formula; space group; system; theory; remark; result
ThIrBi; F-43m; -; DFT-PBEsol; -; "polycrystalline longitudinal sound velocity 3.687 km/s; transverse sound velocity vt of the polycrystalline aggregate 1.851 km/s; Debye temperature (elastic) 209.0 K"
Hf4ZrSe6Te4; P3m1; neutral O interstitial, 45-atom cell; DFT-PBEsol; -; near-Fermi-level density of states (DOS, window half-width ≈ 0.4 eV) 0.236 states/eV per atom
KCaBr3; R-3; (0001) surface, 14.3 Å film; hybrid DFT (HSE06); -; theoretical energy gap 5.60 eV
NaLiAl2Se4; I-4; -; DFT-PBEsol; -; "ε∞ (isotropic average) 4.940; direction-averaged n(0) 2.223; ne − no 0.021"
RhPdGa; I4mm; neutral Pd-on-Ga antisite, 27-atom cell; r2SCAN+SOC; -; near-Fermi-level density of states (DOS, window half-width ≈ 0.4 eV) 0.717 states/eV per atom
Li4Sn2S5O; Cm; -; MACE-MPA-0+D3(BJ) (machine-learned potential); -; "Voigt–Reuss–Hill shear modulus 16.48 GPa; polycrystalline Young's modulus (Hill) 43.47 GPa; highest zone-center phonon frequency of the computed cell 492.5 1/cm; enthalpy of mixing ΔH_mix from the Cmc21 end members Li2SnO3 and Li2SnS3 41.08 meV atom⁻¹; Poisson's ratio (Hill) 0.319; polycrystalline longitudinal sound velocity 4.451 km/s"
Ni7Al; I4/mmm; (100) surface plane, 8.7 Å slab; hybrid DFT (HSE06); doubtful: the cells may be in different spin or electronic states, so their differences needn't come from the stated change; workfunction 4.32 eV
NbMo3As6; Cm; -; TM; -; near-Fermi-level density of states (DOS, window half-width ≈ 0.4 eV) 0.435 states/eV per atom